Calculated properties

Calculations on the (1 0 0) facet of SrNbIr (space group P4/nmm, tetragonal) (6.8 Å slab) with PBEsol+DMFT yield a max. long-lived d moment (PM state) of 0.735 μ_B, an instantaneous d-shell moment (maximum over sites) of 1.920 μ_B and a quasiparticle mass renormalization of 1.397.
Calculations on a neutral Ni vacancy (site 2 of 5) in VNi14Si (space group P4/mmm) (32-atom cell) with PBEsol+DMFT yield a max. long-lived d moment (PM state) of 0.336 μ_B and an instantaneous d-shell moment (maximum over sites) of 1.897 μ_B.
With PBEsol+DMFT, we obtain for the (010) surface of Cr5NiS8 (space group P-1) (10.3 Å film) (remark: not the ground state) a max. long-lived d moment (PM state) of 1.808 μ_B and an instantaneous d-shell moment (maximum over sites) of 2.470 μ_B.
Calculations on a neutral vanadium interstitial in SrVZnF<sub>6</sub> (space group P312, trigonal) (periodic cell with 27 atoms) with PBEsol+DMFT yield a max. long-lived d moment (PM state) of 2.996 μ_B and an instantaneous d-shell moment (maximum over sites) of 3.059 μ_B.
Calculations on a Ni<sub>Co</sub> center (site 3 of 3) in Fe<sub>2</sub>Co<sub>3</sub>Pd (space group P3m1, trigonal) (with 16.7% nickel) with PBEsol+DMFT yield a max. long-lived d moment (PM state) of 2.134 μ_B and an instantaneous d-shell moment (maximum over sites) of 2.544 μ_B.
With PBEsol+DMFT, we obtain for the (0 0 1) facet of LaRhSi (space group P2<sub>1</sub>3, cubic) (9.5 Å slab) a max. long-lived d moment (PM state) of 0.047 μ_B, an instantaneous d-shell moment (maximum over sites) of 1.177 μ_B and a quasiparticle mass renormalization of 1.030.
With PBEsol+DMFT, we obtain for CoAuIn (space group Imma, orthorhombic) a max. long-lived d moment (PM state) of 0.808 μ_B, an instantaneous d-shell moment (maximum over sites) of 1.560 μ_B and a quasiparticle mass renormalization of 2.397.
Calculations on a Zn<sub>V</sub><sup>×</sup> center in VCuZn<sub>6</sub> (space group P4/mmm, tetragonal) (periodic cell with 32 atoms) with PBEsol+DMFT yield a max. long-lived d moment (PM state) of 1.989 μ_B and an instantaneous d-shell moment (maximum over sites) of 2.723 μ_B.